Computed values

Sn2FeTaO6 (Fm-3m) by PBEsol (remark: not the ground state) => formation energy -1.71 eV per atom
ordered Ta<sub>0.6</sub>Nb<sub>0.4</sub> (C2/m), (001) surface, 10.3 Å film by LDA => surface energy 2.75 J/m²
15R-silicon carbide (R3m), neutral hydrogen at an interstitial site, 40-atom cell by PBEsol => largest shift of a host atom 0.131 Å
Ta<sub>2</sub>NbC<sub>3</sub> (P-3m1), neutral vacancy on the niobium sublattice, 24-atom cell, from the pure elements by PET-OMat-S (machine-learned potential) => formation energy 3.76 eV